First-principles data

At the r2SCAN level, ε-Ti₂N shows a lowest plasma frequency of any direction of 3.14 eV, a highest plasma frequency of any direction of 5.19 eV, a plasma frequency along a of 3.14 eV, a plasma frequency along b of 3.14 eV, a plasma frequency along c of 5.19 eV and a root-mean-square Fermi velocity of 4.02 10⁵ m/s.